TiTaN2 (No. 123) by r²SCAN -> EFG Vzz (Ta) -4.59 ×10²¹ V/m², Ta quadrupolar asymmetry parameter ηQ 0.00, absolute value of eQV_zz/h at the tantalum nucleus 351 MHz, highest Ta NQR frequency 75.3 MHz
YMg4S5 (No. 139) by r²SCAN -> EFG Vzz (Y) 6.28 ×10²¹ V/m², Y quadrupolar asymmetry parameter ηQ 0.00
NdCr2B6 (No. 71) by r²SCAN -> EFG Vzz (Cr) 3.65 ×10²¹ V/m², Cr quadrupolar asymmetry parameter ηQ 0.47, absolute value of eQV_zz/h at the chromium nucleus 13.3 MHz, highest Cr NQR frequency 6.86 MHz
MnP4O11 (No. 14) by r²SCAN+U -> EFG Vzz (Mn) 1.87 ×10²¹ V/m², Mn quadrupolar asymmetry parameter ηQ 0.46, absolute value of eQV_zz/h at the manganese nucleus 14.9 MHz, highest Mn NQR frequency 4.31 MHz
Ca2GaN (No. 63) by r²SCAN -> EFG Vzz (Ga) 9.59 ×10²¹ V/m², Ga quadrupolar asymmetry parameter ηQ 0.53, absolute value of eQV_zz/h at the gallium nucleus 39.6 MHz, highest Ga NQR frequency 20.7 MHz, EFG Vzz (N) -0.81 ×10²¹ V/m², N quadrupolar asymmetry parameter ηQ 0.17
HgAsO3 (No. 162) by r²SCAN -> EFG Vzz (As) 1.78 ×10²¹ V/m², As quadrupolar asymmetry parameter ηQ 0.00, absolute value of eQV_zz/h at the arsenic nucleus 13.4 MHz, highest As NQR frequency 6.68 MHz, EFG Vzz (O) -12.5 ×10²¹ V/m², O quadrupolar asymmetry parameter ηQ 0.58
SrIrF6 (No. 148) by r²SCAN -> EFG Vzz (Sr) -0.83 ×10²¹ V/m², Sr quadrupolar asymmetry parameter ηQ 0.00, absolute value of eQV_zz/h at the strontium nucleus 6.15 MHz, highest Sr NQR frequency 1.02 MHz, EFG Vzz (F) 16.5 ×10²¹ V/m², F quadrupolar asymmetry parameter ηQ 0.20
SnGeF6 (C2/m) by r²SCAN -> EFG Vzz (Sn) 7.01 ×10²¹ V/m², Sn quadrupolar asymmetry parameter ηQ 0.12, EFG Vzz (Ge) -2.08 ×10²¹ V/m², Ge quadrupolar asymmetry parameter ηQ 0.32, absolute value of eQV_zz/h at the germanium nucleus 9.85 MHz, highest Ge NQR frequency 1.63 MHz
ordered CaIn0.25Ga0.75 (No. 25) by r²SCAN -> EFG Vzz (In) 12.9 ×10²¹ V/m², In quadrupolar asymmetry parameter ηQ 0.08, absolute value of eQV_zz/h at the indium nucleus 241 MHz, highest In NQR frequency 40.1 MHz
La4BiSb2P (No. 10) by r²SCAN+rVV10 -> EFG Vzz (Bi) -1.67 ×10²¹ V/m², Bi quadrupolar asymmetry parameter ηQ 0.74, absolute value of eQV_zz/h at the bismuth nucleus 17.0 MHz, highest Bi NQR frequency 2.71 MHz, EFG Vzz (P) -0.28 ×10²¹ V/m², P quadrupolar asymmetry parameter ηQ 0.60
Sc2MgCoC (No. 123) by r²SCAN -> EFG Vzz (Sc) -6.80 ×10²¹ V/m², Sc quadrupolar asymmetry parameter ηQ 0.52, absolute value of eQV_zz/h at the scandium nucleus 36.2 MHz, highest Sc NQR frequency 7.53 MHz, EFG Vzz (Mg) -1.18 ×10²¹ V/m², Mg quadrupolar asymmetry parameter ηQ 0.00
MnPO4 (C2/c) by r²SCAN+U -> EFG Vzz (Mn) -1.99 ×10²¹ V/m², Mn quadrupolar asymmetry parameter ηQ 0.25, absolute value of eQV_zz/h at the manganese nucleus 15.9 MHz, highest Mn NQR frequency 4.71 MHz, EFG Vzz (P) 0.41 ×10²¹ V/m², P quadrupolar asymmetry parameter ηQ 0.59